First-principles data

CrNaSe2 [#166] was studied in r²SCAN, where its 1D u_rms(Na) at 298 K equals 0.130 Å, its 1D u_rms(Cr) at 298 K equals 0.081 Å and its 1D u_rms(Se) at 298 K equals 0.087 Å.
Ta4N5 [#87] was studied in r²SCAN, where its temperature coefficient of resistivity at 300 K equals 0.36 % per K, its volume resistivity at 77 K equals 16 uOhm cm, its electrical resistivity ρ at 300 K of a 8 nm wire oriented along the most favourable of the three axes equals 53 uOhm cm, its current-weighted MFP at 300 K equals 3.1 nm, its Drude lifetime τ_D at T = 300 K equals 2.2 fs and its κ_el at 300 K from the Wiedemann–Franz relation equals 9.4 W m⁻¹ K⁻¹.
Within r2SCAN and r2SCAN+rVV10, 1T-PtS2 is found to have an optical permittivity ε_opt of 14.9, an ionic part of the relative permittivity of 1.28, an index of refraction of 3.86, a birefringence of 1.036, a reflectivity below the band gap of 0.346 and an electronic polarisability of 11.0 Å³ per formula unit.
Within r²SCAN, ZnBaF4 [#36] is found to have a mean Ba on-site force constant of 105 N/m, a mean Zn on-site force constant of 183 N/m and a mean F on-site force constant of 85 N/m.
Within r²SCAN, A15 SnMo3 is found to have a SC gap of 0.19 meV, a superconducting gap spread of 39 %, a London penetration depth λ_L of 45 nm, a ξ of 420 nm, a γ (with electron-phonon mass enhancement) of 7.8 mJ/(K² mol of formula units) and a total DOS at the Fermi level (both spins) of 0.56 per eV per atom.
AuMg2Ca [#63] was studied in r²SCAN, where its percentage change in lattice constant a for a volume change of 1% equals 0.29, its relative change in lattice constant b (%) for a volume expansion of 1% equals 0.39 and its Δc/c (%) per 1% ΔV/V equals 0.31.
Electrons in SrYAgSe2S [Cmcm] was studied in r2SCAN with spin–orbit coupling, where its peak thermoelectric power factor per relaxation time at 300 K equals 3.9 ×10¹⁰ W/(m K² s), its peak thermoelectric power factor per relaxation time at 600 K equals 12 ×10¹⁰ W/(m K² s) and its peak thermoelectric power factor per relaxation time at 900 K equals 23 ×10¹⁰ W/(m K² s).
Fe2Cs3F9 [#194] was studied in r2SCAN+U, where its 1D u_rms(Cs) at 298 K equals 0.144 Å, its 1D u_rms(Fe) at 298 K equals 0.119 Å and its 1D u_rms(F) at 298 K equals 0.148 Å.
Al2SnO4 [Ama2] was studied in r²SCAN, where its wavenumber ν̃ of the most intense IR line equals 767 cm⁻¹, its highest infrared intensity among the vibrational modes equals 551 km/mol, its total infrared intensity equals 5230 km/mol and its frequency of the highest polar LO mode equals 994 cm⁻¹.
MoNb2Ba3O9 [#164] (calculated at 300 K) was studied in r2SCAN+U (remark: metallic, and in good metals electrons carry most of the heat; the lattice part leaves out scattering by electrons, so may be too high), where its lattice component of thermal conductivity (κ_l) equals 8.3 W m⁻¹ K⁻¹, its lattice thermal conductivity κ_l in the absence of isotopic disorder equals 8.4 W m⁻¹ K⁻¹, its lattice thermal conductivity including grain-boundary scattering (100 nm grains) equals 5.5 W m⁻¹ K⁻¹, its lattice heat diffusivity equals 3.4 mm²/s, its volumetric specific heat at constant volume equals 2.45 MJ/(m³ K) and its anharmonic linewidth/frequency (heat-capacity-weighted, %) equals 1.6.
Sr2BN2I [P21/m] was studied in r²SCAN, where its mean Sr on-site force constant equals 101 N/m, its mean B on-site force constant equals 572 N/m, its mean N on-site force constant equals 348 N/m and its mean I on-site force constant equals 33 N/m.
Conduction-band electrons in AlGaInSb3 [#44] was studied in HSE06 with spin–orbit coupling, where its thermopower at 900 K for a doping level of 1e+18 cm⁻³ equals -493 μV K⁻¹, its thermopower at 900 K for a doping level of 1e+19 cm⁻³ equals -335 μV K⁻¹ and its thermopower at 900 K for a doping level of 1e+20 cm⁻³ equals -193 μV K⁻¹.